Simulation summary

compound, method, result
single Ir_Rh defect on a site 4.5 Å under the stepped (211) surface of Rh, rev-vdW-DF2, height of Ir above the clean surface's top atoms -4.54 Å; displacement of Ir from the lattice site 0.00 Å; distance from Ir to the nearest Rh 2.68 Å; Bader charge of Ir -0.12 e; largest displacement of a host atom 0.01 Å
Al-terminated NiAl(100) with one Ni atom 1.4 Å below the surface replaced by Ir, rev-vdW-DF2, height of Ir above the clean surface's top atoms -1.09 Å; displacement of Ir from the lattice site 0.26 Å; distance from Ir to the nearest Al 2.49 Å; distance from Ir to the nearest Ni 2.87 Å; Bader charge of Ir -3.18 e; largest displacement of a host atom 0.19 Å